Computed values

crystal  symmetry  case  functional  remark  acceptor ionization energy (0/-1) [eV]  (0/-1) level's depth below the conduction band minimum [eV]
monoclinic HZO (HfZrO4)  Pc, no. 7  complex formed by a vacant zirconium site and an interstitial hydrogen atom (Va_Zr–H_i), compositionally ordered alloy  HSE06 hybrid DFT  the host may rearrange around v_Zr–H_i(0)  1.59  4.00